compound  symmetry  case  theory  remark  result  lab value
Na2Pb2S3  C2/m  -  PET-OMAD-S (machine-learned potential)  -  lowest optical phonon at the zone centre (negative if imaginary) 40.34 cm⁻¹  -
monoclinic CdMgSTe  Pm, monoclinic  -  PBEsol  without LO-TO splitting  highest zone-center phonon 336 cm⁻¹  -
tetragonal Ba5Ga  P4/mmm, tetragonal  -  AM05  -  formation energy -0.10 eV per atom  -
triclinic Al2SeTe3Zn  P1, triclinic  -2.25% [001] uniaxial strain  RS-DDH  -  calculated band gap 2.54 eV  -
3R-MoS2  R3m  +3% uniaxial strain along [11-20], other dimensions held  GFN1-xTB (tight binding)  doubtful: it relaxed to a cell whose proportions differ from the given one's by over 8%  lowest optical phonon at the zone centre (negative if imaginary) 228.9 cm⁻¹  -
rhombohedral ordered Sn0.4Ge0.6  R3m, rhombohedral  -  BEEF-vdW  -  density of states within about 0.4 eV of the Fermi level 0.104 states/eV per atom  -
monoclinic Ga2InSeTe2  Cm, monoclinic  +3% (001) biaxial strain  HSE06+D3(BJ)  -  calculated band gap 1.50 eV  -
rhombohedral CsF6Os  R-3, rhombohedral  -  PBEsol+SOC  -  largest spin moment on one atom 2.024 μB; largest orbital moment on one atom, in size 0.146 μB  -
Ba3W2N6  I4/mmm  -  SevenNet-l3i5 (machine-learned potential)  -  formation energy -0.84 eV per atom  -
tetragonal GaKTe2  I4/mcm, tetragonal  -  PBEsol  -  elastic constant C13 8.34 GPa; elastic constant C33 60.14 GPa; elastic constant C44 10.86 GPa; Poisson's ratio (Hill average) 0.245; longitudinal speed of sound in a polycrystal 2.779 km/s; transverse speed of sound in a polycrystal 1.614 km/s  -
rhombohedral Hg2Pb4SnTe7  R3m, rhombohedral  -  PBEsol  -  volume 31.2 Å³ per atom  -
monoclinic In2NbO8V  P2, monoclinic  -  LAK  doubtful  hole mass (harmonic mean over directions) 1.373 m_e  -
c-AsB  -  shear strain of +3.6% between the [110] and [001] directions  PBEsol  -  energy relative to the unstrained cell 8.203 meV/atom; shear stress 5.353 GPa  -
rhombohedral Al2GaSb3  R3, rhombohedral  -  r2SCAN  doubtful  static dielectric constant 12.6  -
orthorhombic LiV3  Cmmm, orthorhombic  -  HSE06  -  formation energy 0.14 eV per atom  -
hexagonal C2Hf4SnZn  P-6m2, hexagonal  -  PBEsol  -  volume 16.5 Å³ per atom  -
chalcopyrite AgGaSe2  I-42d, tetragonal  -  PET-MAD-S 1.6 (machine-learned potential)  -  mean lattice thermal conductivity at 300 K 0.982 W/(m K); lattice thermal conductivity across the c axis at 300 K 1.020 W/(m K); lattice thermal conductivity along the c axis at 300 K 0.907 W/(m K); mean lattice thermal conductivity at 300 K with a single isotope of each element 0.988 W/(m K)  thermal conductivity = 0.011 W/(cm K), or 1.1 W/(m K) (chalcopyrite, single crystal), thermal conductivity = 1.1 W/(m K) (single crystal, in the basal plane), thermal conductivity = 1 W/(m K) (single crystal, along c)
rhombohedral Lu2MgO6Sn  R-3, rhombohedral  -  SevenNet-0 (machine-learned potential)  -  bulk modulus 105 GPa  -
rhombohedral Sb4Te3  R-3m, rhombohedral  under an applied pressure of 1.5 GPa  r²SCAN+D3(BJ)  -  lattice constant a 4.273 Å; lattice constant c 40.88 Å; density 6.705 g/cm³; mean distance to the nearest neighbour 2.986 Å; mean distance from the Sb site to its first shell of neighbours 3.010 Å  Sb4Te3 (laitakarite type, R-3m) at ambient pressure: a = 4.26, c = 41.55 Å
trigonal CsH6InRu  P312, trigonal  -  optB88-vdW  -  volume 14.6 Å³ per atom  -
rhombohedral H6HgRuSr  R3m, rhombohedral  -  HSE06  -  calculated band gap 3.25 eV  -
orthorhombic Co2CuPtTi2W2  Fmmm, orthorhombic  -  HSEsol  -  volume 13.2 Å³ per atom  -
monoclinic Cd4HgMgSe5Te  Cm, monoclinic  -  HSE06  -  calculated smallest direct gap 1.284 eV  -
monoclinic Br6CsIn2Rb  Cm, monoclinic  -  PBEsol  -  calculated band gap 2.62 eV  -